Computed values

Within r²SCAN, the (110) face of CoCu₂Ni₃ in P4mm, tetragonal (5.2 Å film) (remark: doubtful) is found to have an electronic density of states near the Fermi level (within about 0.2 eV) of 0.764 states/eV per atom and a spin polarization ratio near the Fermi energy of -72.49 %. Within r²SCAN, the (010) face of C₂CeCo in Cc, monoclinic (13.0 Å film) is found to have an electronic density of states near the Fermi level (within about 0.2 eV) of 1.273 states/eV per atom. Within r²SCAN, the (11-20) surface of Au2GeSb in R-3m (5.9 Å film) is found to have an electronic density of states near the Fermi level (within about 0.2 eV) of 0.530 states/eV per atom. Within r²SCAN, the (10-10) surface of Y3Ir2AgIn3 in P-62m (19.7 Å film) (remark: doubtful) is found to have an electronic density of states near the Fermi level (within about 0.2 eV) of 0.547 states/eV per atom. In₄TaTi₅ in P4/mmm, tetragonal was studied in HSE06, where its electronic density of states near the Fermi level (within about 0.2 eV) equals 0.497 states/eV per atom. Within GGA-PBEsol, Ni7Cu3 in C2/m is found to have an electronic density of states near the Fermi level (within about 0.2 eV) of 1.235 states/eV per atom, a spin polarization ratio near the Fermi energy of -58.42 %, a Hill-averaged shear modulus GH of 88.08 GPa, an E_VRH of 232.0 GPa, a maximum local spin moment of 0.473 μ_B and a VRH Poisson's ratio of 0.317. A (110) film of SrCa4Mg (about 8 Å thick (on the ordered crystal's own axes), with La for the outermost Ca) was studied in HSE06, where its electronic density of states near the Fermi level (within about 0.2 eV) equals 1.032 states/eV per atom. The (0001) face of Al₂Pt₃ in P6₃/mmc, hexagonal (13.0 Å film) was studied in GGA-PBEsol, where its electronic density of states near the Fermi level (within about 0.2 eV) equals 0.349 states/eV per atom. Within r²SCAN, the (0001) face of Mo₃Ti₄ in R3̄m, rhombohedral (12.8 Å film) is found to have an electronic density of states near the Fermi level (within about 0.2 eV) of 1.411 states/eV per atom. Y6AlSb2 in P-62m was studied in HSEsol, where its electronic density of states near the Fermi level (within about 0.2 eV) equals 0.841 states/eV per atom. MnP-type platinum monogermanide was studied in HSE06, where its electronic density of states near the Fermi level (within about 0.2 eV) equals 0.213 states/eV per atom. Within HISS, the (110) surface of NbPdGa in I4mm (6.1 Å film) is found to have an electronic density of states near the Fermi level (within about 0.2 eV) of 0.285 states/eV per atom. Within WC, the (111) face of GaTi₃ in Pm3̄m, cubic (11.5 Å film) is found to have an electronic density of states near the Fermi level (within about 0.2 eV) of 1.445 states/eV per atom. The (101) face of Al₂CuNi₃ in P4/mmm, tetragonal (8.2 Å film) was studied in v2-sregTM, where its electronic density of states near the Fermi level (within about 0.2 eV) equals 0.561 states/eV per atom. The (101) surface of TiNi2Si3 in I4/mmm (3.7 Å film) was studied in r²SCAN, where its electronic density of states near the Fermi level (within about 0.2 eV) equals 0.505 states/eV per atom. Within GGA-PBEsol, GaSiSr in P6̄m2, hexagonal is found to have an electronic density of states near the Fermi level (within about 0.2 eV) of 0.371 states/eV per atom and a mean magnitude of the group velocity on the Fermi surface of 6.228 10⁵ m/s. IrScYZn in F4̄3m, cubic was studied in vdW-DF3-opt1, where its electronic density of states near the Fermi level (within about 0.2 eV) equals 0.570 states/eV per atom and its mean magnitude of the group velocity on the Fermi surface equals 5.333 10⁵ m/s. A (100) film of AgCu4Al2 (about 8 Å thick (on the ordered crystal's own axes), with Ir for the outermost Ag) was studied in HISS, where its electronic density of states near the Fermi level (within about 0.2 eV) equals 0.320 states/eV per atom. The (100) face of CuIrZr in Cmcm, orthorhombic (6.3 Å film) was studied in r²SCAN, where its electronic density of states near the Fermi level (within about 0.2 eV) equals 0.572 states/eV per atom. The (100) face of CoPdPtV in I4̄m2, tetragonal (9.3 Å film) was studied in GGA-PBEsol (remark: doubtful), where its electronic density of states near the Fermi level (within about 0.2 eV) equals 1.123 states/eV per atom, its spin polarization ratio near the Fermi energy equals -51.38 % and its maximum local spin moment equals 1.590 μ_B. Within HSE06, the (100) surface of BaRuIrAs2 in I-4m2 (4.1 Å film) is found to have an electronic density of states near the Fermi level (within about 0.2 eV) of 0.326 states/eV per atom. The (100) face of Co₂Y₂Zr in Immm, orthorhombic (7.5 Å film) was studied in GGA-PBEsol, where its electronic density of states near the Fermi level (within about 0.2 eV) equals 1.057 states/eV per atom. Within r²SCAN, AgBaCuSb₂ in P4/nmm, tetragonal is found to have an electronic density of states near the Fermi level (within about 0.2 eV) of 0.364 states/eV per atom. The (100) face of Fe₃Mn₂Ni₂ in C2/m, monoclinic (14.8 Å film) was studied in GGA-PBEsol (remark: not the ground state; doubtful), where its electronic density of states near the Fermi level (within about 0.2 eV) equals 1.374 states/eV per atom, its spin polarization ratio near the Fermi energy equals -10.46 % and its maximum local spin moment equals 2.530 μ_B.